Calculated properties

Formula & System & Functional & Remark & Transition-state energy (relative to the free gas and the empty glass) [eV] & Activation barrier (from the molecule's lowest state beside the bond) [eV] \\
\hline
borosilicate glass with four B to 15 Si (modelled as Si30B8O72) & reaction B-O + HF → B-F + H-O of one molecule with one B-O bond, at one 1.36 Å bond picked as typical, with the attacked B bonded to 3 O, and the leaving O to 1 B and 1 Si at an angle of 143° to the bond & r2SCAN on r2SCAN+rVV10 geometries & barely checked against measurements; the glass is a bond-switching model; probably about 0.2 eV too low, to judge by coupled cluster on molecules & 0.80 & 1.09 \\